derived from Berry phases for the Born charges (r2SCAN+U) predicts that Cr2MoO6 (space group P42/mnm) has a largest principal value of Z*(Mo) of 9.28 e.